Computed values

DFT-PBEsol run on Y hopping along the Rh/TiN coincidence interface (Rh(111) ∥ TiN(111), Ti-terminated), coincidence-site match of 16:13 surface cells, θ = 13.9°, TiN strain -0.4%, -0.4% (remark: the same calculation in r2SCAN missed its lab check; an idealized interface) finished: migration energy of the Y–vacancy pair on Rh sites along [-101] = 2.13 eV, migration energy of the Y–vacancy pair on Rh sites along [1-21] = 2.13 eV